Relaxed structures from a DFT study of Mn on Si's site in GeSi3 (P-4m2)

They can include metastable forms and reference structures, such as a clean host or a free molecule. Learned potentials proposed many of the starting structures, and made any amorphous part.

A periodic cell (Ge12MnSi35, charge -2, net moment 3 μB), relaxed in DD-RSH-CAM:
48
Lattice="-3.8855 -7.7711 -5.4926 3.8855 -7.7711 5.4926 -7.7711 3.8855 5.4926" pbc="T T T"
Si -5.975 -5.834 -2.661
Si -1.966 -11.639 -1.47
Si -5.866 -7.767 -1.375
Si -1.885 -7.755 -1.379
Si -5.886 -3.891 -1.38
Si -1.894 -3.863 -1.362
Ge -3.871 -7.753 -0.015
Ge 0.017 -7.823 0.047
Ge -7.796 -3.852 0.046
Ge -3.885 -3.867 -0.018
Ge 0.021 -3.824 0.054
Si -0.014 -9.822 1.389
Si -3.889 -9.707 1.373
Si -7.761 -5.822 1.409
Si -3.865 -5.806 1.377
Si 0.004 -5.832 1.394
Si -3.856 -1.949 1.416
Si 0.03 -1.83 1.403
Mn 0.003 -13.61 1.507
Si -7.737 -1.922 1.45
Si 1.916 -9.767 2.721
Si -5.826 -9.717 2.723
Si -1.957 -9.743 2.743
Si -5.793 -5.806 2.729
Si 1.92 -5.845 2.748
Si -9.702 -5.777 2.754
Si -1.935 -5.836 2.75
Si -5.792 -1.93 2.76
Si -1.914 -1.911 2.753
Si -9.575 -1.914 2.856
Si -5.805 -11.674 4.03
Si -5.803 -7.759 4.029
Si 1.909 -7.819 4.022
Si -1.932 -7.792 4.071
Si -5.83 -3.886 4.08
Si -1.929 -3.876 4.065
Si -5.823 0.012 4.091
Ge -7.774 -7.8 5.345
Ge -3.881 -7.785 5.49
Ge 0.012 -7.796 5.492
Ge -3.881 -3.89 5.485
Ge 0.01 -3.895 5.492
Ge -3.895 -0.024 5.538
Si -0.038 -5.853 6.885
Si -3.912 -5.838 6.878
Si -3.91 -1.97 6.907
Si -1.962 -5.851 8.204
Ge -3.897 -3.871 10.828

A periodic cell (Ge12MnSi35, charge -2, net moment 5 μB), relaxed in DD-RSH-CAM:
48
Lattice="-3.8855 -7.7711 -5.4926 3.8855 -7.7711 5.4926 -7.7711 3.8855 5.4926" pbc="T T T"
Si -5.955 -5.835 -2.676
Si -1.93 -11.619 -1.44
Si -5.864 -7.769 -1.39
Si -1.887 -7.75 -1.386
Si -5.882 -3.892 -1.392
Si -1.888 -3.876 -1.376
Ge -3.865 -11.664 -0.001
Ge -3.876 -7.765 -0.019
Ge 0.018 -7.782 0.045
Ge -3.88 -3.872 -0.031
Ge -7.798 -3.848 0.03
Ge 0.022 -3.87 0.051
Si -3.9 -9.71 1.395
Si -0.01 -9.745 1.356
Si -7.762 -5.819 1.401
Si -3.867 -5.808 1.375
Si 0.015 -5.83 1.407
Si -3.849 -1.95 1.402
Si 0.039 -1.913 1.364
Mn -0.003 -13.608 1.452
Si -7.753 -1.924 1.454
Si 1.904 -9.756 2.712
Si -1.945 -9.732 2.729
Si -9.711 -5.791 2.737
Si -5.795 -5.811 2.722
Si -1.936 -5.833 2.743
Si -5.788 -1.93 2.736
Si -1.899 -1.926 2.729
Si -5.839 -9.714 2.75
Si 1.924 -5.842 2.774
Si -9.611 -1.916 2.835
Si 1.945 -7.834 4.042
Si -5.841 -11.688 4.06
Si -1.937 -7.789 4.08
Si -5.837 -7.738 4.056
Si -5.825 -3.876 4.081
Si -1.922 -3.876 4.072
Si -5.823 0.004 4.09
Ge -7.775 -7.739 5.423
Ge -3.894 -7.786 5.486
Ge 0.024 -7.786 5.482
Ge -3.877 -3.891 5.485
Ge -3.892 -0.026 5.528
Si -0.03 -5.85 6.893
Si -3.915 -5.843 6.882
Si -3.915 -1.965 6.918
Si -1.962 -5.839 8.201
Ge -3.906 -3.928 10.909
